Simulation summary

compound  space group  system  method  remark  result
amorphous oxide with a metal composition of In:Ga:Zn = 1:3:6  -  O atom (bonded to 2 In and 2 Zn; 3.72 Å from the defect) at an O vacancy (charge 0; the missing O was bonded to 3 In and 1 Zn; nearest metals In at 2.0 Å, Zn at 2.4 Å, In at 2.5 Å, In at 2.5 Å and In at 3.0 Å)  LAK on r²SCAN geometries  such values missed their lab check; a learned potential made the glass; it may ionize in a larger cell  ¹⁷O quadrupolar coupling constant C_Q -2.03 MHz
H$_{3}$O⁺-mediated Si–N hydrolysis in the SiN_x cluster model Si(NH$_{2}$)$_{3}$-NH$_{2}$ in aqueous acid  -  2 further explicit waters, etchant at 1 mol/L, associative path  ωB97M-V/C-PCM//B3LYP-D4  this method missed its lab check  Gibbs free energy of the product complex relative to the separated reactants at 25 °C -159.0 kJ mol⁻¹
gas-phase protolysis of the antimony complex Sb(N(CH$_{3}$)$_{2}$)3 by HI to give Sb(N(CH$_{3}$)$_{2}$)2I + HN(CH$_{3}$)$_{2}$  -  -  ωB97X-D3(BJ)  -  d(Sb–I) of the new bond in the first product 2.73 Å; Mayer bond order between the newly bonded Sb and I atoms in the first product 0.97; Hirshfeld partial charge on the Sb atom of the first product 0.42 e; r_H–N (new bond in product 2) 1.01 Å; Mayer bond order (MBO) of the newly formed H–N bond in the second product 0.98
β-Si$_{3}$N$_{4}$(0001) with 6.0 NH$_{2}$/nm² and 6.0 NH/nm²  -  band of the Si-N stretch of NH2 bonded to Si (mixed with the motion of the slab's own bonds; 4 modes per cell) at the reacting site before the step N-H* + Hf(MeCp)2Me(OMe) → N-Hf(MeCp)2(OMe)* + CH4, 1.5 nm² cell  r²SCAN+rVV10  such values missed their lab check in r2SCAN+rVV10  harmonic frequency ω of the band's lowest-frequency mode 833 cm⁻¹; highest harmonic frequency in the band 847 cm⁻¹; band position in the harmonic approximation with the electric vector perpendicular to the surface 847 cm⁻¹; ν̃_harm for in-plane polarised light 834 cm⁻¹
gaseous CoCp(PMe3)  -  name: (cyclopentadienyl)(trimethylphosphine)cobalt  ωB97M-V//ωB97X-D3(BJ)  -  E(cation//cation) − E(cation//neutral) -0.22 eV
conversion of (acac)Al(CH$_{3}$CH(CH$_{2}$)CH$_{3}$)2* to (acac)Al(CH$_{3}$CH(CH$_{2}$)CH$_{3}$)* plus CH$_{3}$CH(CH$_{2}$)CH$_{3}$* on RuAl(110) terminated by both Al and Ru atoms  -  acac: acetylacetonate  rev-vdW-DF2  this method puts whole depositions too far uphill  reaction energy E$_{rxn}$, non-interacting separate adsorbates -0.64 eV
the reactant complex of the gas-phase ligand exchange MoO(CH3)Cl3 + Al(CH3)3 → MoO(CH3)2Cl2 + Al(CH3)2Cl  -  singlet  PW6B95-D3(BJ)//ωB97X-D3(BJ)  not checked against measurements  ΔH_298 with respect to the isolated reactants -38.5 kJ mol⁻¹
gas-phase dissociation SbCl2(OiPr) → SbCl2 + OiPr  -  -  B2GP-PLYP-D3(BJ)//ωB97X-D3(BJ)  not checked against measurements  bond dissociation energy (BDE) at 0 K 3.27 eV
non-crystalline In-Zn oxide of metal composition In:Zn = 1:3  -  O atom (bonded to 4 Zn; 3.86 Å from the defect) at an O vacancy holding one H (charge -1; as H on metal; the missing O was bonded to 1 In and 3 Zn; nearest metals Zn at 1.3 Å, In at 2.0 Å, Zn at 2.1 Å, Zn at 2.3 Å and Zn at 3.1 Å)  LAK on r²SCAN geometries  such values missed their lab check; a learned potential made the glass; it may ionize in a larger cell; metals trap two of the electrons, and in HSE06 such forms are almost never as stable as charge +1  ¹⁷O quadrupolar coupling constant C_Q 2.11 MHz
Pbcn ZrO$_{2}$ (010) slab in vacuum (6 cation layers)  -  indexed on a 5.0 × 5.6 × 5.2 Å cell, with 2 H2O taken up on each face per 26 Å² cell  r²SCAN+rVV10  not checked against measurements; the Pbcn crystal isn't quite a minimum; it may have no barrier to the lower form; only metastable  surface excess stress parallel to the cell edge of length 5.03 Å (positive values indicate tension) 1.88 N/m; tension-positive surface stress at right angles to the cell's 5.03 Å side -1.29 N/m; absolute off-diagonal component of the surface stress tensor, with one axis along the 5.03 Å cell edge 0.10 N/m
polar orthorhombic (Pca21) HfO2 with Sc on 6.25% of the cation sites and compensating vacancies on 1.56% of the O sites  -  (001) film at +2% biaxial strain, one quasi-random Hf30Sc2O63 cell, uniform polarization reversal with oxygen crossing the cation planes, through Pbcm  PBEsol  not checked against measurements  polarization reversal barrier 167.3 meV per formula unit; ΔE between final and initial polarization states, E$_{final}$ − E$_{initial}$, with dopants kept on their original sites 2.1 meV per formula unit; spontaneous polarization P$_{s}$ (half the switched charge along c) 69.4 μC cm⁻²
m-HfO$_{2}$  -  Y-C pair (YHf–CO), charge +3, on the O site with 3 Hf at 2.04 to 2.14 Å  r2SCAN  -  O Bader charge averaged over 2 atoms located 3.7 Å from the center of the defect -1.33 e; net Bader charge of one oxygen atom located 4.3 Å from the centre of the defect -1.32 e; net Bader charge of one hafnium atom located 4.4 Å from the centre of the defect 2.65 e; net Bader charge of one oxygen atom located 4.5 Å from the centre of the defect -1.33 e; net Bader charge of one oxygen atom located 4.8 Å from the centre of the defect -1.35 e
gas-phase reaction HfCp2Cl2 + cyclo[OSiH2OSiH2OSiH2] → Hf(OSiH2OSiH2OSiH2(cyclo[CHCHCHCHCH]))CpCl2  -  second reactant: a molecular model of a siloxane ring of three Si; surface modeled: silica  PW6B95-D3(BJ)//ωB97X-D3(BJ)  not checked against measurements; another of the model's groups binds in the highest saddle, which may lie too low  activation enthalpy ΔH‡ at 298 K for the singlet pathway from isolated reactants 133.0 kJ mol⁻¹
Al(N(CH3)2)I adsorbed on Al-terminated D023-ZrAl3(110)  -  -  optB88-vdW//rev-vdW-DF2  the same calculation in rev-vdW-DF2 missed its lab check  formation energy (reference states: Al(s), CH$_{4}$(g), NH$_{3}$(g), HI(g), H$_{2}$(g)) -1.63 eV
second transition state in the aqueous cleavage of the Si-N bond of Si(NH2)2-NH in the ring Si(NH2)2NH(SiH2NH) (a cluster model of silicon nitride) by water (helped by H3PO4)  -  3 further explicit waters, etchant at 1 mol/L, associative path; at this point: H transfer  B3LYP-D4/C-PCM  -  length of the Si–N bond to the leaving group 1.852 Å; imaginary frequency magnitude 321 cm⁻¹
a Ga dangling bond (backed by three N) with Mg in place of the Ga near the interface of Si3N4 on the polar faces of Al0.25Ga0.75N  -  0.6 Å into the Al0.25Ga0.75N from interface 1, the metal face, (0001), of Al0.25Ga0.75N against Si3N4  HSE06  one site in one model; this method missed its lab check  Fermi contact coupling of 29Si at the atom carrying the most spin, charge state -1 -678.3 MHz
HF-containing peracetic acid (aq) oxidation of the Ge-Si bond of GeH(SiH$_{3}$)$_{2}$-SiH$_{3}$ (SiGe cluster model)  -  3 further explicit waters, etchant at 1 mol/L, its parts already together, one-step oxidation  ωB97M-V/SMD//B3LYP-D4  this method missed its lab check  electronic energy of the pre-reaction complex with respect to the separated reactants -26.0 kJ mol⁻¹; electronic energy of the transition state relative to the separated reactants (Ge-O forms, Si-O forms, Ge-Si breaks, O-O breaks and 4 H transfers) 62.5 kJ/mol; electronic energy of the product complex relative to the isolated reactants -457.2 kJ mol⁻¹
Ge(111) with a full monolayer of atomic H in atop positions  -  ordered monolayer of the alkyne C8H6 (Ge-H* + R-C≡CH → Ge-CH=CHR*, R = phenyl)  rev-vdW-DF2  not checked against measurements; a small difference, which magnifies errors  ΔE$_{rxn}$ per additional molecule for a coverage change from 3.61 to 4.81 nm⁻² (exothermic if negative) -2.1 eV
a single Ag adatom at a B step (with a triangular microfacet) of Mg(0001)  -  -  r²SCAN+rVV10  this method missed its lab check on metal adatoms; one such structure, met by chance  E$_{ads}$ (free-atom reference) after it has entered or rearranged the surface -3.117 eV
reaction Si$_{2}$Cl$_{6}$* → SiCl$_{2}$SiCl$_{3}$* + Cl* on Ni-terminated δ-Ni$_{2}$Si(100) (axes b < a < c) precovered with 1.9 PF$_{3}$ per nm²  -  1.05 nm² cell  rev-vdW-DF2  this method missed its lab check on clean surfaces' barriers; any barrier to entering the layer is left out  transition-state energy relative to the gas-phase reactant -0.80 eV
amorphous Al2O3 on amorphous SiO2  -  O atom (bonded to 3 Al at 1.72 to 1.91 Å; 2.6 Å from the defect's centre; 5.3 Å into the amorphous Al2O3 from the interface) at an O vacancy (charge +2; 5.2 Å into the amorphous Al2O3 from the interface) in a stack  HSE06 ΔSCF  atoms' shifts narrowly missed their lab check; one small model of the interface; includes a wider rearrangement of the stack  E$_{B}$(O 1s, with defect) − E$_{B}$(O 1s, same atom without defect) 0.50 eV
TiSi$_{2}$  Cmcm  Co-for-Si substitution (CoSi), the lowest of the inequivalent sites  RPBE on r²SCAN geometries  not checked against measurements  Co impurity formation energy, referenced to bulk Co and bulk Si -0.23 eV
non-crystalline In-Zn oxide of metal composition In:Zn = 5:1  -  In atom (bonded to 5 O; to 4 O without the defect; 2.99 Å from the defect) at interstitial H (charge -1; as a hydroxyl; nearest metals In at 2.6 Å, In at 2.7 Å, In at 2.7 Å, In at 3.0 Å and In at 3.1 Å)  r2SCAN  not checked against measurements; a learned potential made the glass; it may ionize in a larger cell; metals trap two of the electrons, and in HSE06 such forms are almost never as stable as charge +1; includes a lasting rearrangement of the glass; without the cell's charged background, about 0.2 eV higher per unit of positive charge; with the core hole its sign may differ  initial-state In 1s core-level shift (CLS) from the mean In binding energy in the defect-free film -0.02 eV; initial-state In 1s core-level binding energy shift relative to the same atom in the defect-free structure -0.37 eV
4H-SiC  -  Sc-Cl pair (ScSi–ClC), 4H polytype, charge -2, on the C site with 4 Si at 1.88 to 1.90 Å and the Si site with 4 C at 1.88 to 1.89 Å  r2SCAN  -  Si Bader charge averaged over 3 atoms located 3.3 Å from the center of the defect 2.75 e; C Bader charge averaged over 2 atoms located 3.6 Å from the center of the defect -2.79 e; C Bader charge averaged over 2 atoms located 3.8 Å from the center of the defect -2.76 e; net Bader charge of one silicon atom located 4.1 Å from the centre of the defect 2.75 e
the reaction N2O* → NO* + N* on Ru(0001) precovered with 2.0 CH2CHCHCH2 per nm²  -  1.02 nm² cell  r²SCAN+rVV10//rev-vdW-DF2  the same calculation in rev-vdW-DF2 missed its lab check on clean surfaces' barriers  E$_{a}$ from the adsorbed reactant 0.15 eV; reverse barrier height, E$_{b}$,rev, from products at infinite separation on the surface 2.25 eV; transition-state energy relative to the gas-phase reactant -1.52 eV
amorphous oxide with a metal composition of In:Ga:Zn = 2:1:1  -  O atom (neighbours Zn at 1.89 Å (which has 4 O), Zn at 1.89 Å (4 O), In at 2.06 Å (5 O)), defect-free, quenched sample 7, 1 eV broadening, energy scale calibrated to ZnO's measured peak  r²SCAN with a full core hole  not checked against measurements; a learned potential made the glass  O K-edge XANES peak height (absolute cross section, peak 1 of 2) 0.92 Mb; O K-edge absorption cross section at the 2nd of 2 peaks 0.75 Mb
clean a-Al$_{2}$O$_{3}$  -  ligand transfer O* + COF2 → O-COF* + F*, which hands F to a top Al atom (originally bonded to 3 O), 1.11 nm² cell  ωB97M-V//r²SCAN+rVV10  not checked against measurements; a higher saddle may lie on the way; one patch of a glass that a learned potential made; the saddle covers only a later part of the step; the saddle covers only part of the step  activation energy of the reverse reaction 1.17 eV
α-cristobalite SiO2(101) with 4.9 single silanols per nm²  -  band of the O-H stretch of weakly hydrogen-bonded OH bonded to Si (the lower in wavenumber of 2 such; one mode per cell) at the reacting site before the step O-H* + RuCp2 → O-Ru(C5H5)* + CpH, 1.6 nm² cell  r²SCAN+rVV10  such values missed their lab check in r2SCAN+rVV10  harmonic frequency 3697 cm⁻¹; harmonic frequency with H replaced by D 2693 cm⁻¹
NiAl  Pm$\bar{3}$m  Bi diffusing by the vacancy mechanism, on Al's site, paired with a vacancy of Al  RPBE on r²SCAN geometries  not checked against measurements; in the lowest pair an atom of Ni has filled the Al vacancy and left its own site empty  vacancy–solute binding energy, positive for attraction 0.91 eV
first transition state in the aqueous cleavage of the Si-N bond of SiCl(OH)2-NHSiH3 (a cluster model of nitride with leftover Cl) by OH⁻ with N(CH3)4⁺  -  3 further explicit waters, etchant at 1 mol/L, its parts already together, associative path; at this point: Si-O forms and H transfer  ωB97M-V/SMD//B3LYP-D4  -  Wiberg index of the scissile Si–N bond to the leaving group 0.78; charge of the central Si in Knizia's intrinsic atomic orbital scheme 1.71 e; IAO charge q(N) of the leaving atom -1.20 e; Wiberg index of the developing Si···O bond 0.10
conversion of S(O)$_{2}$(OH)(OOH) and GeH$_{2}$(OH)(SiH$_{3}$) to H$_{2}$SO$_{4}$ and GeH$_{2}$(OH)(OSiH$_{3}$) in an aqueous medium  -  undissociated molecules at 1 mol/L in pure water, no explicit solvent  ωB97M-V/C-PCM//B3LYP-D4  checked against only a few measurements  ΔG of reaction (25 °C) -470.3 kJ mol⁻¹
reaction Co(CF$_{3}$)(CO)$_{4}$(g) + e⁻ → Co(CF$_{3}$)(CO)$_{3}$⁻(g) + CO(g)  -  -  PBE0-D3(BJ)//ωB97X-D3(BJ)  not checked against measurements; the double hybrid and the other functionals disagree  reaction threshold energy from thermochemistry at 0 K -0.96 eV